Task: estimate the LDA on r2SCAN+rVV10 geometries result for a polar o-phase (Pca21) ZrO2 (010) film with 2 layers of metal ions and vacuum on both sides (c as the polar axis, uptake of 2 H2O per surface in a 27 Å² cell) (remark: the same calculation in r2SCAN+rVV10 missed its lab check; rough, as the bare film leaves this phase).
Answer: integral adsorption energy per H2O, starting from the uncovered film (negative for exothermic uptake) -1.641 eV

Task: estimate the LDA on r2SCAN+rVV10 geometries result for a free-standing (011) film of 8 cation layers cut from polar orthorhombic (Pca21) HfO2 (polar axis c, with 3 H2O taken up on each face per 37 Å² cell) (remark: the same calculation in r2SCAN+rVV10 missed its lab check; includes the effect of the field from its faces' net charge; rough, as the bare film leaves this phase).
Answer: integral adsorption energy per H2O, starting from the uncovered film (negative for exothermic uptake) -1.513 eV

Q: What does LDA on r2SCAN+rVV10 geometries give for a free-standing (112) film of 8 cation layers cut from tetragonal (P42/nmc) Hf0.5Zr0.5O2 (indexed on a 3.6 × 3.6 × 5.2 Å cell, Hf and Zr in alternate planes, with 2 × (O replaced by 2 F) on each face per 37 Å² cell) (remark: not checked against measurements; rough, as the bare film leaves this phase)?
A: The ΔE_rxn per O exchanged for 2 F (clean-slab reference, HF consumed, H2O formed, negative if favored) is -2.420 eV.